Computed values

| crystal | symmetry | case | functional | result |
|---|---|---|---|---|
| thorium nitride bromide | P4/nmm, tetragonal | - | PBEsol | computed smallest direct gap 2.481 eV |
| AuGaTe₂ | P1, triclinic | +1% equibiaxial strain in (001) | M08-SO | computed smallest direct gap 2.932 eV |
| Ga₂CO | I-42d, tetragonal | lattice fixed to that of Al₂CO | HSE06 | computed smallest direct gap 3.252 eV |
| Ca₃Sc₂O₆ | I4/mmm, tetragonal | lattice fixed to that of Ca₃Al₂O₆ | r²SCAN | computed smallest direct gap 3.493 eV |
| MgZnS₂ | P3m1, trigonal | -1.2% equibiaxial strain in (0001) | vdW-DF3-opt2 | computed smallest direct gap 2.377 eV |
| ScZrTaO₆ | P4₂nm, tetragonal | - | r²SCAN+rVV10 | computed smallest direct gap 3.930 eV |
| Rb2ZnCl2Br2 | I4/mmm | - | HISS | computed smallest direct gap 4.942 eV; G_VRH 8.52 GPa; Hill Young's modulus EH 22.14 GPa; C11 32.48 GPa; C12 10.68 GPa; C13 11.64 GPa |
| K4SiGeAs4 | I222 | - | HSE06 | computed smallest direct gap 1.841 eV |
| rhombohedral BiFeO3 | R3c | -2% biaxial strain in the (10-10) plane | r²SCAN | computed smallest direct gap 1.872 eV |
| CaC2-type barium peroxide | - | ε_[100] = -2%, uniaxial | GLLB-SC | computed smallest direct gap 5.481 eV |
| Ca₅B₃O₉F | Cm, monoclinic | - | DD-r²SCANH | computed smallest direct gap 8.059 eV |
| BeZn₃SeTe₃ | R3m, rhombohedral | - | evGW0@r²SCAN | computed smallest direct gap 2.336 eV |